Calculated properties

Task: estimate the transition-state theory on optB88-vdW//r2SCAN+rVV10 (no better than guessing on published processes) result for the initial uptake of bis(ethylbenzene)molybdenum after the inhibitor acetylacetone (enol) (100 Pa; a layer with a one-molecule gap in each cell wherever it stays) on bare Mo(110) vs. amorphous Si3N4 (4.3 nm⁻² NH2, 4.3 nm⁻² NH) (precursor partial pressure 10 Pa) (remark: r2SCAN+rVV10 missed its lab check on sticking probabilities; first steps on ideal surfaces, not a film's selectivity; one patch of a glass that a learned potential made; the slab has a lower form; this approach missed its lab check on selectivity; uptake on Mo(110) may be too high; uptake on Si3N4 is rough).
Answer: base-10 logarithm of the uptake rate on Mo(110) relative to Si3N4 at 150 °C 6.7, base-10 logarithm of the uptake rate on Mo(110) relative to Si3N4 at 250 °C 5.5 and base-10 logarithm of the uptake rate on Mo(110) relative to Si3N4 at 350 °C 4.8